Calculated properties

At the DFT (r2SCAN) level, C<sub>4</sub>MoTa<sub>4</sub>(1 0 0) surface (I4/m, tetragonal) (6.9 Å film) shows an avg. NN distance r<sub>NN</sub> of 2.089 Å, an extent of the slab's atomic coordinates along the surface normal of 6.307 Å and a min. internuclear distance of 1.985 Å.
According to DFT (r2SCAN), La<sub>2</sub>P<sub>3</sub>Pd<sub>4</sub> (I-4m2, tetragonal) has an a of 4.192 Å, a unit-cell parameter c of 19.37 Å, a ρ<sub>calc</sub> of 7.771 g/cm3, an avg. NN distance r<sub>NN</sub> of 2.571 Å and a min. internuclear distance of 2.337 Å.
At the DFT-PBEsol level, Hf<sub>5</sub>S<sub>4</sub>Zr<sub>3</sub> (Cm, monoclinic) shows a ΔE<sub>f</sub> of -1.1 eV atom⁻¹.
At the DD-RSH-CAM level, a neutral O vacancy in Ca6Sn2O (Fm-3m) (36-atom cell) shows a calculated largest E<sub>g</sub> near the Fermi energy of 0.495 eV and a calculated gap between the highest occupied and lowest unoccupied levels of 0.495 eV.
At the mTASK level, C<sub>2</sub>Sc<sub>4</sub>SeSn (P-6m2, hexagonal) shows a DOS within ~0.2 eV of E<sub>F</sub> of 0.172 states/eV per atom.
According to r2SCAN+D3(BJ)-ATM, arsenic at the sulfur position (site 4 of 4) in S<sub>8</sub>TaW<sub>3</sub> (Imm2, orthorhombic) (1 in 16) (remark: doubtful: it includes the strain energy of another functional's geometry) has a substitution energy of 2.3 eV.
According to DFT-PBEsol, Sc<sub>3</sub>Si<sub>2</sub>Zn<sub>4</sub>(10-10) surface (P-62m, hexagonal) (22.2 Å film) has a surface energy γ of 1.7 J m⁻².
At the hybrid DFT (HSE06) level, the (100) surface of Ba6Mg2In (Fmmm) (9.1 Å film) shows a vacuum work function of 2.5 eV.